First-principles data

HfNbTi2O8 (space group Cmmm, orthorhombic)
functional: SevenNet-l3i5 (machine-learned potential)
bulk modulus: 204 GPa

Hf2SSe3 (space group P2/m), sheet, 2 layers
functional: r2SCAN
hole mass (harmonic mean over directions): 0.204 m_e

Pb2HgS3 (space group C2/m, monoclinic), (010) slab, 14.8 Å thin film
functional: PET-OMat-S (machine-learned potential)
surface energy: 0.14 J/m2

PtPdNi2Si2 (space group P4mm)
functional: PBEsol
bulk modulus: 222 GPa

Be2Sn2P3Bi (space group P1)
functional: LDA
remark: doubtful: the gap is so narrow that the bands may be crossed or inverted
theoretical band gap: 0.11 eV

Na2ZnPH (space group P21/m, monoclinic)
functional: PET-MAD-S 1.6 (machine-learned potential)
shear modulus (Hill average): 23.69 GPa
Young's modulus (Hill average): 58.06 GPa
Poisson's ratio (Hill average): 0.226
longitudinal speed of sound in a polycrystal: 4.874 km/s
transverse speed of sound in a polycrystal: 2.902 km/s
elastic Debye temperature: 372.5 K

InSn5 (space group Cmmm), (010) surface, 7.2 Å film
functional: BEEF-vdW
remark: doubtful
surface energy: 0.47 J/m2

ordered MoVS2.5Se1.5 (space group Pm, monoclinic)
functional: HSE06+D3(BJ)
density of states within about 0.4 eV of the Fermi level: 0.336 states/eV per atom

GeC (space group P2/m, monoclinic), atomically thin sheet, 2L
functional: HISS
theoretical band gap: 0.78 eV

1T-NbSe2 (space group P-3m1, trigonal), Y incorporated on the Nb sublattice (Y_Nb), 1 out of 9
functional: r2SCAN+rVV10
substitution energy: -1.58 eV

ScNi4Pt (space group Cmmm, orthorhombic)
functional: PBEsol
theoretical band gap: 0.00 eV

BaMnP2O7 (space group P-1, triclinic), neutral P antisite on the Mn site (P_Mn), supercell size: 44 atoms
functional: r2SCAN
net spin moment of the cell: 16 μB
largest spin moment on one atom: 4.373 μB

Fe3Ni4Ga (space group I4/mmm)
functional: PBEsol
remark: without LO-TO splitting
highest zone-center phonon: 293 cm-1

OsHBr6 (space group C2/m)
functional: r2SCAN+D3(BJ)
volume: 27.2 Å³/atom

ordered Sr0.5Ca0.5Ag2 (space group C2, monoclinic)
functional: r2SCAN
density: 6.359 g/cm³
mean distance to the nearest neighbour: 2.936 Å
mean distance from Ca to its 16 nearest neighbours: 3.509 Å
mean distance from Sr to its 16 nearest neighbours: 3.519 Å

BSe (space group P-3m1), sheet, 2 layers
functional: LDA
ionization potential: 5.22 eV